Simulation summary

crystal  symmetry  system  functional  remark  result
Ag8Al  I4/mmm  (001) surface, 6.1 Å film  SG4  -  work function 4.26 eV
ordered CdSn₂Se₂.₅S₀.₅  Cmmm  -  r2SCAN+rVV10  -  mean distance from Se to its 6 nearest neighbours 2.952 Å
rocksaline MoMgN₂  -  (11-20) facet, 7.2 Å film  MACE-MPA-0 (machine-learned potential)  -  surface energy 2.12 J/m2
cesium silver copper bromide Cs₂AgCuBr₆  I4/mmm  (100) facet, 7.4 Å film  r2SCAN  -  electron affinity 5.73 eV
Co21Ga2B6  Fm-3m  -  optPBE-vdW  doubtful: it includes the strain energy of another functional's geometry  formation energy -0.17 eV/atom
strontium zinc germanide Sr₂Zn₅Ge₃  Cmm2  aluminum substituting for zinc (next to 1 Ge and 4 Zn), 1 in 15  PBEsol  -  density of states within about 0.4 eV of the Fermi level 0.243 states/eV per atom
MgZn2Al2  I4/mmm  (100) surface, 11.6 Å film  r2SCAN  -  surface energy 1.11 J/m2
Ta₂IrAl₃ intermetallic  P6₃/mmc  -  vdW-DF3-opt2  -  density of states within about 0.4 eV of the Fermi level 0.547 states/eV per atom
scandium aluminum niobium oxide ScAlNb₂O₈  Cm  nitrogen substituting for oxygen (site 5 of 8), 1 in 32  PBEsol  -  net spin moment of the cell 1 μB; largest spin moment on one atom 0.573 μB
calcium bismuth sulfide Ca₂BiS  R-3m  (11-20) facet, 4.0 Å film  HSE06  doubtful  theoretical band gap 0.67 eV
InHBr  C2/m  (001) facet, 17.9 Å film  rev-vdW-DF2  -  ionization energy 5.24 eV
BaPtIn3  P4/nmm  (100) surface, 9.6 Å film  r2SCAN+SOC  doubtful: it includes the strain energy of another functional's geometry  surface energy 0.74 J/m2